First-principles data

Q: What does HISS give for the O-site F dopant in low-density a-InGaZnO4 (5.24 g/cc) (mean value over the sites) (remark: a learned potential made the glass; not checked against measurements)?
A: The reaction energy for filling the oxygen vacancy with ½F2 (charge state 0 → +1, Fermi level at the CBM, negative if favorable) is -4.29 eV and the reaction energy for filling the oxygen vacancy with ½F2 (charge state +2 → +1, Fermi level at the CBM, negative if favorable) is -5.32 eV.